First-principles data

Ta2Fe7NiRh2 intermetallic (space group P2_1, #4) (middle pair) was studied in GGA-PBEsol, where its closest separation of the Ni atom pair equals 4.034 Å. magnesium nickel rhodium phosphide (Mg5NiRh5P) (space group C2/m, #12) (close pair) was studied in r²SCAN, where its closest separation of the Ni atom pair equals 2.577 Å. Within r²SCAN, zinc nickel phosphide (Zn4NiP7) (space group P1, #1) (close pair) is found to have a closest separation of the Ni atom pair of 2.863 Å. Within r²SCAN, Sc2Co7NiAl2 intermetallic (space group Cmm2, #35) (close pair) is found to have a closest separation of the Ni atom pair of 2.403 Å. Fe8NiGa3 intermetallic (space group P1, #1) (close pair) was studied in r²SCAN, where its closest separation of the Ni atom pair equals 2.737 Å. Within r²SCAN, Y2NiPd7P4 (space group C2/m) (far pair) is found to have a closest separation of the Ni atom pair of 4.512 Å. Within GGA-PBEsol, Fe11Ni2Co2Pt intermetallic (space group P1, #1) (close pair) is found to have a closest separation of the Ni atom pair of 2.513 Å. Within r²SCAN, zirconium nickel silicide (Zr6NiSi5) (space group P-1, #2) (far pair) is found to have a closest separation of the Ni atom pair of 4.397 Å.